{"compound": "anatase-structured TiO₂–ZrO₂ ordered as a (100) superlattice", "system": "2 and 1 cation planes in turn, stress-free, space group C2/m, the ideal anatase cell's axes", "method": "DFT (PBEsol)", "remark": "the same calculation in r2SCAN+rVV10 missed its lab check", "soft-mode frequency along a [cm-1]": 159, "soft-mode frequency along b [cm-1]": 60, "soft-mode frequency along c [cm-1]": 282, "soft-mode share of the ionic permittivity along a": 0.23, "soft-mode share of the ionic permittivity along b": 0.24, "soft-mode share of the ionic permittivity along c": 0.69}
{"compound": "8-formula-unit SrTiO₃ perovskite supercell with 6 La substituted for Sr and 6 Al for Ti", "system": "one quasi-random cell, stress-free, space group Ama2, pseudocubic axes a ≤ b ≤ c", "method": "DFT (PBEsol)", "remark": "the same calculation in r2SCAN+rVV10 missed its lab check; omits the quantum motion that keeps real SrTiO3 non-polar", "soft-mode frequency along a [cm-1]": 160, "soft-mode frequency along b [cm-1]": 161, "soft-mode frequency along c [cm-1]": 161, "soft-mode share of the ionic permittivity along a": 0.53, "soft-mode share of the ionic permittivity along b": 0.28, "soft-mode share of the ionic permittivity along c": 0.28}
{"compound": "a (111) superlattice of perovskite SrTiO3 and BaTiO3", "system": "1 and 1 cation planes in turn, stress-free, space group R3m, pseudocubic axes a ≤ b ≤ c", "method": "DFT (PBEsol)", "remark": "the same calculation in r2SCAN+rVV10 missed its lab check; the cell is polar, so this may be a frozen ferroelectric's response; omits the quantum motion that keeps real SrTiO3 non-polar", "soft-mode frequency along a [cm-1]": 105, "soft-mode frequency along b [cm-1]": 105, "soft-mode frequency along c [cm-1]": 105, "soft-mode share of the ionic permittivity along a": 0.33, "soft-mode share of the ionic permittivity along b": 0.33, "soft-mode share of the ionic permittivity along c": 0.33}
{"compound": "rutile-structured TiO₂", "system": "(111) film clamped to the lattice of RuO2, space group Cm, the ideal rutile cell's axes a ≤ b", "method": "DFT-LDA", "remark": "the same calculation in r2SCAN+rVV10 missed its lab check; its symmetry isn't settled; r2SCAN+rVV10 missed a lab check of how strain shifts anatase's soft mode; undoped rutile TiO2 comes out much too soft", "soft-mode frequency along a [cm-1]": 85, "soft-mode frequency along b [cm-1]": 85, "soft-mode frequency along c [cm-1]": 5, "soft-mode share of the ionic permittivity along a": 0.31, "soft-mode share of the ionic permittivity along b": 0.31, "soft-mode share of the ionic permittivity along c": 0.16}
{"compound": "rutile TiO₂ with 1 Ti replaced by Hf in a supercell of 8 formula units", "system": "(110) film clamped to the lattice of IrO2, space group Imm2, the ideal rutile cell's axes a ≤ b", "method": "r2SCAN+rVV10", "remark": "this method missed its lab check; functionals give different space groups; for one orientation of the dopants; the cell is polar, so this may be a frozen ferroelectric's response; r2SCAN+rVV10 missed a lab check of how strain shifts anatase's soft mode; undoped rutile TiO2 comes out much too soft", "soft-mode frequency along a [cm-1]": 23, "soft-mode frequency along b [cm-1]": 23, "soft-mode frequency along c [cm-1]": 109, "soft-mode share of the ionic permittivity along a": 0.46, "soft-mode share of the ionic permittivity along b": 0.46, "soft-mode share of the ionic permittivity along c": 0.39}
{"compound": "rutile-structured TiO₂ with 2 aluminum substituted for titanium and 1 missing oxygen atom per 16 formula units", "system": "lowest arrangement found, (101) film at 0% biaxial strain, space group Fmm2, the ideal rutile cell's axes", "method": "r2SCAN+rVV10", "remark": "this method missed its lab check; functionals give different space groups; for one orientation of the dopants; the cell is polar, so this may be a frozen ferroelectric's response; r2SCAN+rVV10 missed a lab check of how strain shifts anatase's soft mode; undoped rutile TiO2 comes out much too soft", "soft-mode frequency along a [cm-1]": 80, "soft-mode frequency along b [cm-1]": 80, "soft-mode frequency along c [cm-1]": 34, "soft-mode share of the ionic permittivity along a": 0.47, "soft-mode share of the ionic permittivity along b": 0.47, "soft-mode share of the ionic permittivity along c": 0.83}
{"compound": "superlattice built from repeated rutile TiO₂/SiO₂ (001) bilayers", "system": "1 and 3 cation planes in turn, stress-free, space group Cmmm, the ideal rutile cell's axes a ≤ b", "method": "DFT (PBEsol)", "remark": "the same calculation in r2SCAN+rVV10 missed its lab check; undoped rutile TiO2 comes out much too soft", "soft-mode frequency along a [cm-1]": 136, "soft-mode frequency along b [cm-1]": 136, "soft-mode frequency along c [cm-1]": 292, "soft-mode share of the ionic permittivity along a": 0.46, "soft-mode share of the ionic permittivity along b": 0.46, "soft-mode share of the ionic permittivity along c": 0.13}
{"compound": "rutile TiO2 with 2 In for Ti and 2 Ta for Ti in 8 formula units", "system": "lowest arrangement found, stress-free, space group Ima2, the ideal rutile cell's axes a ≤ b", "method": "r2SCAN+rVV10", "remark": "this method missed its lab check; undoped rutile TiO2 comes out much too soft", "soft-mode frequency along a [cm-1]": 98, "soft-mode frequency along b [cm-1]": 98, "soft-mode frequency along c [cm-1]": 62, "soft-mode share of the ionic permittivity along a": 0.56, "soft-mode share of the ionic permittivity along b": 0.56, "soft-mode share of the ionic permittivity along c": 0.13}